- monoclinic indium oxide (In2O3) (C2/m), under biaxial strain of +3% in the (001) plane, other dimensions fixed: DFT-PBEsol E_strain 20.22 meV per atom, direction-averaged in-plane stress σ_ip (positive for tension) 6.839 GPa
- tetragonal Ba4S10Zr3 (I4/mmm), ε = +3% along [110], all other strain components zero: CHGNet 0.3.0 (machine-learned potential) E_strain 5.560 meV per atom, stress along the uniaxial loading direction (positive for tension) 2.073 GPa
- Ga3AlSe3S (P3m1), +0.75% biaxial strain in the (0001) plane: rev-vdW-DF2 E_strain 0.759 meV per atom, direction-averaged in-plane stress σ_ip (positive for tension) 0.830 GPa
- hexagonal Co7Ti (P-6m2), +0.75% isotropic strain within the (0001) plane: SevenNet-0 (machine-learned potential) E_strain 1.309 meV per atom, direction-averaged in-plane stress σ_ip (positive for tension) 2.449 GPa
- orthorhombic CCr2N3Ti2 (Cmm2), +0.5% strain applied along the [001] axis: MACE-MPA-0 (machine-learned potential) E_strain 0.202 meV per atom, stress along the uniaxial loading direction (positive for tension) 1.441 GPa
- GaBiS (C2/m), +0.5% biaxial strain in the (100) plane: r²SCAN+D3(BJ) E_strain 0.189 meV per atom, direction-averaged in-plane stress σ_ip (positive for tension) 0.300 GPa
- tetragonal tellurium tetraiodide (TeI4) (I41/amd), -1.2% isotropic strain within the (001) plane: HSE06+D3 E_strain 0.573 meV per atom, direction-averaged in-plane stress σ_ip (positive for tension) -0.164 GPa
- trigonal HfS2Se4Zr2 (P3m1), -0.75% isotropic strain within the (0001) plane: rVV10 E_strain 1.265 meV per atom, direction-averaged in-plane stress σ_ip (positive for tension) -1.056 GPa